Q: What does DFT-HSE06 give for rhombohedral AcCd2BiO6 (R3) ((0001) biaxial strain, ε = -2.4%)?
A: The lattice constant a is 5.696 Å, the lattice constant c is 15.95 Å, the density is 8.414 g/cm³, the mean distance to the nearest neighbour is 2.153 Å, the shortest distance from Ac to its first shell of neighbours is 2.394 Å and the longest distance from Ac to its first shell of neighbours is 2.580 Å.